DFT results

stannite-type Cu<sub>2</sub>MgSnS<sub>4</sub> | r²SCAN | bulk modulus K 71 GPa
Cs<sub>2</sub>LiYI<sub>6</sub> (Fm-3m) | r²SCAN+rVV10 | bulk modulus K 18 GPa
Li<sub>2</sub>SiF<sub>6</sub> (P321) | r²SCAN+rVV10 | bulk modulus K 58 GPa
CsCu2TaSe4 (Ama2) | r²SCAN+rVV10 | bulk modulus K 25 GPa
Cs<sub>2</sub>KLuI<sub>6</sub> (Fm-3m) | r²SCAN+rVV10 | bulk modulus K 14 GPa
CLYC (Cs<sub>2</sub>LiYCl<sub>6</sub>) | r²SCAN+rVV10 | bulk modulus K 26 GPa
AgCu2TaS4 (P-42m) | r²SCAN+rVV10 | bulk modulus K 38 GPa
KZnAs (P6<sub>3</sub>/mmc) | r²SCAN+rVV10 | bulk modulus K 38 GPa